Simulation summary

Within HSE06 hybrid DFT, CsRbSrI4 [No. 107] is found to have a calculated smallest direct gap of 4.71 eV, a calculated E_g^SOC of 4.39 eV and a calculated min. direct gap (incl. SOC) of 4.39 eV.